Computed values

Within r²SCAN+rVV10, Na2PaI8 in C2/m is found to have a ⟨V_Bader⟩(Na) of 11.1 Å³, a ⟨V_Bader⟩(Pa) of 20.8 Å³ and a ⟨V_Bader⟩(I) of 52.0 Å³.

Within r²SCAN, La4PdAu3 in Pmm2 is found to have a 5d orbital population per La atom (occupied states) of 2.2, an occupied La 5d band center relative to the Fermi level of -2.14 eV, a 4f orbital population per La atom (occupied states) of 0.2, an occupied La 4f band center relative to the Fermi level of -2.18 eV, a 4d orbital population per Pd atom (occupied states) of 9.2 and an occupied Pd 4d band center relative to the Fermi level of -3.18 eV.

Within r²SCAN+rVV10, C7H16N2O in P21212 is found to have a density of states effective mass for electrons of 1.5 m_e, a N_C (300 K) of 4.8e+19 cm^-3, a gap to the next-higher conduction band of 0.19 eV, an effective mass of holes of 18 m_e, a DOS effective mass m*_DOS (holes) of 18 m_e and an effective density of states in the valence band at 300 K of 2e+21 cm^-3.

Within r²SCAN, ordered Mg0.5Hg0.5S in P3m1 is found to have a band gap pressure coefficient of 38.0 meV/GPa, a calculated hydrostatic deformation potential of the gap (dE_g/dlnV) of -2.22 eV, a calculated logarithmic volume derivative of the minimum direct bandgap of -2.22 eV and a bulk modulus of elasticity of 58.5 GPa.

SrEuSi2N4 in I-4 was studied in r²SCAN, where its shortest Si–N distance equals 1.75 Å, its shortest Eu–N distance equals 2.59 Å and its shortest Sr–N distance equals 2.60 Å.

K2CaSi4O10 in P-1 was studied in r²SCAN, where its average electron effective mass equals 0.53 m_e.

KNaCuCl3 in Cmcm was studied in r²SCAN shifted to the HSE06 gap, where its threshold energy for direct absorption of 1 per micrometer equals 4.23 eV, its calculated absorption onset energy minus bandgap equals 0.09 eV, its threshold energy for direct absorption of 10 per micrometer equals 5.30 eV, its direct-transition absorption coefficient α(589 nm) equals 0.00 per μm and its ideal solar conversion efficiency of a 0.5 micron thick PV cell without phonon-assisted absorption equals 0.0 %.

Within r²SCAN, Ba2CrN3 in Cmce is found to have a ⟨V_Bader⟩(Ba) of 24.8 Å³, a ⟨V_Bader⟩(Cr) of 8.2 Å³ and a ⟨V_Bader⟩(N) of 16.7 Å³.

Within r²SCAN, LaGaSn in Cc is found to have a ⟨V_Bader⟩(La) of 24.8 Å³, a ⟨V_Bader⟩(Ga) of 23.7 Å³ and a ⟨V_Bader⟩(Sn) of 32.1 Å³.

Within r²SCAN+U+rVV10, Mn(H2PO4)2·4H2O in P-1 is found to have a largest spin magnetic moment in an atom-centered sphere of 4.27 μB.

Within r²SCAN, RbSc2InS4 in P-6m2 is found to have an atomic volume of 23.4 Å³/atom.

Cs2AgScBr6 in Fm-3m was studied in r²SCAN+rVV10, where its calculated direct band gap equals 3.21 eV.

AgSnO(AsO4) in C2/c was studied in r²SCAN, where its stiffness coefficient c46 equals 9.6 GPa.

Within r²SCAN, Sc4AsTe3 in Cmmm is found to have a Sc 3d contribution to N(E_F) in states per eV per Sc atom of 0.96, an As 4s contribution to N(E_F) in states per eV per As atom of 0.004, an As 4p contribution to N(E_F) in states per eV per As atom of 0.031, a Te 5s contribution to N(E_F) in states per eV per Te atom of 0.004 and a Te 5p contribution to N(E_F) in states per eV per Te atom of 0.060.

NaZn2BO4 in I-42m was studied in r²SCAN, where its atomic volume equals 10.0 Å³/atom.

Sr2Pd3PtZn4 in P-4m2 was studied in r²SCAN, where its formation energy equals -0.63 eV atom⁻¹.

Within r²SCAN+rVV10 shifted to the HSE06 gap, Pb2CdO2BrCl in Cm is found to have a refractive index n for 589 nm light polarised at 57° to the c axis of 2.23, a n (λ = 589 nm, E at 24° to a) of 2.27 and a refractive index n_b at 589 nm of 2.29.

Mg2In8Bi in P4/mmm was studied in r²SCAN, where its reflectivity (450 nm) equals 86 %, its reflectivity (550 nm) equals 86 %, its reflectivity (633 nm) equals 86 % and its reflectivity (650 nm) equals 86 %.

Rb2KTl3Cl6 in C2/m was studied in r²SCAN+rVV10, where its average electron effective mass equals 0.50 m_e.

Within r²SCAN, La6Ag5 in Immm is found to have a stiffness coefficient c11 of 46.8 GPa, a stiffness coefficient c12 of 35.5 GPa, a stiffness coefficient c13 of 21.3 GPa, a stiffness coefficient c22 of 59.2 GPa, a stiffness coefficient c23 of 35.0 GPa and a stiffness coefficient c33 of 60.2 GPa.

Ti4TaPd3 in Pmmm was studied in r²SCAN, where its formation energy equals -0.39 eV atom⁻¹.

CaAu5Al in I-4m2 was studied in r²SCAN, where its atomic volume equals 18.9 Å³/atom.

Nb4FeSi in I422 was studied in r²SCAN, where its Nb 4d contribution to N(E_F) in states per eV per Nb atom equals 0.82, its Fe 3d contribution to N(E_F) in states per eV per Fe atom equals 0.55 and its Si 3p contribution to N(E_F) in states per eV per Si atom equals 0.12.

Within r²SCAN, Y3Ga2 in P4/mbm is found to have an absorptive part of the interband relative permittivity at 3 eV of 7.0 and an absorptive part of the interband relative permittivity at 5 eV of 9.2.

Within r²SCAN, La2Ru2Al in Cmce is found to have a mean imaginary part of the interband dielectric function from 800 to 2500 nm of 31.

Within r²SCAN+rVV10, LuAcSe2 in R-3m is found to have a formation energy of -1.99 eV atom⁻¹.

Within r²SCAN+U, CsMnPO4 in Pna21 is found to have a distance to the convex hull of 0.0 meV per atom and a density of 3.78 g/cm³.

Pd2InTe in P21/c was studied in r²SCAN, where its product of resistivity and electron mean free path along the least favourable axis equals 39.7 ×10⁻¹⁶ Ω m².

Within r²SCAN+rVV10, C15H17N5O in P-1 is found to have a calculated direct band gap of 2.40 eV.

Within r²SCAN+rVV10, AsClF2 in Ama2 is found to have a distance to the convex hull of 33 meV per atom, an energy of cohesion of 3.34 eV atom⁻¹ and a density of 3.13 g/cm³.

Within r²SCAN, Ti4Pd2Pt3 in C2/m is found to have a ⟨q_Bader⟩(Ti) of 1.44 e, a ⟨q_Bader⟩(Pd) of -0.77 e and a ⟨q_Bader⟩(Pt) of -1.40 e.

Ti2S in Pnma was studied in r²SCAN, where its real relative permittivity (n² − k²) at 633 nm equals -2.3 and its imaginary dielectric function ε_2(633 nm) equals 24.